Simulation summary

compound & case & functional & remark & ΔE vs. 0.5 SrTiO$_3$ (perovskite) + 0.5 SrSnO$_3$ (perovskite) [meV per formula unit] \\
\hline
SrTiO$_3$–SrSnO$_3$ perovskite superlattice with (111) orientation & 1/1 cation-layer stacking, stress-free & r2SCAN+rVV10 & not checked against measurements & 37.2 \\